## unimolecular dissociation pathway Ta(GeH<sub>3</sub>)Cl<sub>4</sub>⁻ → GeH<sub>3</sub>⁻ + TaCl<sub>4</sub> in vacuum
ωB97M-V//ωB97X-D3(BJ) results
remark: not checked against measurements
reaction energy for dissociation at 0 K: 2.61 eV

## gas-phase reaction Mo(CO)5 + B(OH)(OSiH3)2 → MoH(OB(OSiH3)2)(CO)5, second reactant: a molecular model of boron's hydroxyl; surface modeled: silica
transition-state theory with Eckart tunneling on ωB97M-V//ωB97X-D3(BJ) results
remark: not checked against measurements
log10 of the ratio of reaction rate to collision rate at 100 °C in the high-pressure limit: -16.1
log10 of the ratio of reaction rate to collision rate at 200 °C in the high-pressure limit: -14.0
log10 of the ratio of reaction rate to collision rate at 300 °C in the high-pressure limit: -12.6
log10 of the ratio of reaction rate to collision rate at 400 °C in the high-pressure limit: -11.6

## wurtzite aluminum nitride, Sn<sub>Al</sub> center, M<sub>tot</sub> = 1 μ_B at q = 0, M<sub>tot</sub> = 0 μ_B at q = -1
HSE06 + one-dimensional multiphonon theory results
remark: one charge is never the lowest (negative U); one vibration describes it poorly; near or past the s-wave limit, so it only shows fast capture; such values missed their lab check badly, and real capture can be far faster
σ<sub>n</sub> (direct multiphonon, 300 K, q = 0): 2.3e-13 cm²
σ<sub>n</sub> (direct multiphonon, 150 K, q = 0): 3.6e-13 cm²
σ<sub>n</sub> (direct multiphonon, 450 K, q = 0): 1.7e-13 cm²
direct multiphonon rate coefficient for electron capture at room temperature into the defect with initial charge q = 0: 4.9e-06 cm³/s
apparent activation energy for thermally activated electron capture, from σ<sub>n</sub>(T) near 300 K, capture at charge 0: -0.02 eV

## (Mg, Si)-codoped w-AlN with Mg on 16.7% and Si on 16.7% of cation sites, zero pressure, one Al<sub>32</sub>Mg<sub>8</sub>Si<sub>8</sub>N<sub>48</sub> SQS
DFT (LDA) results
remark: the same calculation in r2SCAN+rVV10 missed its lab check
kt²: 7.9 %

## HfCpN adsorbed on Hf/N-terminated HfN(100)
r2SCAN+rVV10//rev-vdW-DF2 results
remark: the same calculation in rev-vdW-DF2 missed its lab check; the program warned about an electronic state
formation energy (reference phases: Hf(s), CH<sub>4</sub>(g), NH<sub>3</sub>(g), H<sub>2</sub>(g)): 4.23 eV

## hydrogenated amorphous SiCN with 39 atomic percent hydrogen (simulated as Si<sub>36</sub>N<sub>22</sub>C<sub>28</sub>H<sub>54</sub>), one NO molecule
r2SCAN+rVV10 results
remark: not checked against measurements; the glass is a bond-switching model; the search can miss sites where the gas takes an electron or reacts; in some cells the barrier is only a lower bound for its path, or the top is approximate, as no saddle converged
median E<sub>a</sub> for permeation (highest transition state on the easiest route through the glass vs. the free gas, n = 5 cells): 0.16 eV
ZPE-corrected permeation barrier (highest point on the lowest-barrier path through the glass, relative to the free gas, median of 5 cells): 0.20 eV
energy barrier for diffusion along the easiest path through the glass (highest point minus lowest-energy site, median of 5 supercells): 0.46 eV
diffusion barrier height ΔE‡ + ΔZPE (highest point of the easiest path through the glass minus the lowest site, median of 5 cells): 0.47 eV

## amorphous HfO2 with 6.7 OH per nm², tetrakis(tert-butoxo)hafnium adsorbed on a full inhibitor layer of trimethoxy(propyl)silane (bound by Si(nPr)(OMe)3 + H* → SiC5H13O2* + CH4O; 2.5 per nm²), less one molecule per cell,, 1.19 nm² cell
ωB97M-V//r2SCAN+rVV10 results
remark: not checked against measurements; crowded by its periodic images; one patch of a glass that a learned potential made
adsorption energy for molecular (undissociated) adsorption, negative if favorable: -1.29 eV

## gas-phase reaction MoCp2H2 + NH3 → MoCpH2(NH2) + CpH
ωB97M-V//PBE0-D3(BJ) results
remark: not checked against measurements; a ground state's spin is unsure
reaction enthalpy change, ΔH<sub>rxn</sub> (298 K): 217.3 kJ/mol
reaction Gibbs free energy at 298 K and 1 bar: 198 kJ/mol
reaction Gibbs free energy at 500 K and 1 bar: 185 kJ/mol
reaction Gibbs free energy at 700 K and 1 bar: 171 kJ/mol

## bare Ru(0001), tricarbonyl(2,3-dimethylbutadiene)ruthenium adsorbed on a full inhibitor layer of trimethoxy(propyl)silane (bound by Si(nPr)(OMe)3 → SiC6H15O3* + ½ H2; 1.9 per nm²), 1.57 nm² cell
optB88-vdW//r2SCAN+rVV10 results
remark: not checked against measurements
adsorption energy for molecular (undissociated) adsorption, negative if favorable: -0.67 eV

## wurtzite Zn<sub>0.67</sub>Mg<sub>0.33</sub>O doped with Sc (4.17% of cation sites), charge-compensated by cation vacancies (2.08% of cation sites), zero pressure, one Zn<sub>29</sub>Mg<sub>16</sub>Sc<sub>2</sub>O<sub>48</sub> SQS
DFT (PBEsol) results
remark: not checked against measurements
unit-cell parameter a: 3.274 Å
c: 5.099 Å

## Cl⁻ + CoH⁺ ion-pair channel of gas-phase CoHCl under electron impact
ωB97M-V//ωB97X-D3(BJ) results
remark: not checked against measurements
thermodynamic threshold (T = 0 K): 8.41 eV

## TiN(111) terminated by a full O overlayer where the next N plane would sit, with one H per three O, reaction O-H* + HfCp2Me2 → O-Hf(C5H5)Me2* + CpH (HfCp2Me2 = bis(cyclopentadienyl)dimethylhafnium), 0.93 nm² periodic slab, gas held at 10 Pa
transition-state theory on rev-vdW-DF2//r2SCAN+rVV10 results
remark: this method missed its lab check on sticking probabilities; a lower path may exist; a structure isn't fully relaxed; crowded by its periodic images; the path was followed in a higher electronic state; the saddle may be that of another motion; with estimated vibrations
log10 of the net rate per site in s⁻¹ at 150 °C, ignoring competing reactions: -11.7
log10 of the net rate per site in s⁻¹ at 250 °C, ignoring competing reactions: -9.7
log10 of the net rate per site in s⁻¹ at 350 °C, ignoring competing reactions: -8.3
log10 of the net rate per site in s⁻¹ at 450 °C, ignoring competing reactions: -7.3

## Cl atom transfer from adsorbed Ta(CH<sub>3</sub>)Cl<sub>2</sub> to the Si-terminated TaSi<sub>2</sub>(10-12) surface, leaving Ta(CH<sub>3</sub>)Cl*
harmonic transition-state theory on RPBE//rev-vdW-DF2 results
remark: the surface itself rearranges
log10 of the forward rate constant in s⁻¹ at 200 °C: 8.7
log10 of the forward rate constant in s⁻¹ at 300 °C: 9.5
log10 of the forward rate constant in s⁻¹ at 400 °C: 10.0

## gaseous Ru(cod)(CO)⁻, doublet, anion of: carbonyl(1,5-cyclooctadiene)ruthenium
ωB97X-D3(BJ) results
zero-point energy correction: 5.142 eV

## Ta substituting for Cu at the (101)[010] symmetric tilt grain boundary in θ-CuAl<sub>2</sub>, boundary loaded with 1.08 solute atoms per nm²
DFT (PBEsol) results
remark: not checked against measurements; a lower structure of the clean boundary exists
energy of segregation from the same kind of site in bulk CuAl<sub>2</sub> to the most stable site (negative if bound): -0.28 eV

## bare Cu(111) surface, reaction [C2H5O]* + HfCp(NMe2)3 → NMe2* + [C2H5O]Hf(C5H5)(NMe2)2 (HfCp(NMe2)3 = (cyclopentadienyl)tris(dimethylamido)hafnium) at a full inhibitor layer of ethanol (bound by EtOH → C2H5O* + ½ H2; 4.7 per nm²), 1.48 nm² periodic slab, gas held at 10 Pa
transition-state theory on rev-vdW-DF2//r2SCAN+rVV10 results
remark: not checked against measurements; an unconfirmed saddle; with estimated vibrations
decadic logarithm of the rate coefficient in s⁻¹ for reaction out of the adsorbed state at 250 °C: 2.1